Simulation summary

Compound & Case & Theory & Remark & Result \\
\hline
amorphous InGaO_x (In/Ga = 2/1) & O atom (bonded to 3 In and 1 Ga; 3.64 Å from the defect) at an O vacancy holding two H (charge +2; as one H on metal and a hydroxyl; the missing O was bonded to 2 In and 2 Ga; nearest metals Ga at 1.9 Å, In at 2.2 Å, In at 2.3 Å, Ga at 3.3 Å and Ga at 3.5 Å) & r2SCAN meta-GGA & not checked against measurements; a learned potential made the glass; without the cell's charged background, about 0.2 eV higher per unit of positive charge; with the core hole its sign may differ & initial-state O 1s binding-energy shift (relative to its element's mean in the defect-free film) 0.41 eV; initial-state O 1s binding-energy shift (relative to the same atom without the defect) 0.08 eV \\
one Ge adatom on bare α-quartz SiO$_{2}$(0001) with a siloxane-closed (Si–O–Si) termination & - & transition-state theory on HSE06//r2SCAN+rVV10 with r2SCAN+rVV10's prefactor & the same calculation in r2SCAN+rVV10 missed its lab check on barriers; only a scale, as the barrier is under 3 kT & rate per path of hopping in the easiest direction (250 °C) 2.4e+11 s⁻¹; rate per path of hopping in the easiest direction (400 °C) 4.1e+11 s⁻¹ \\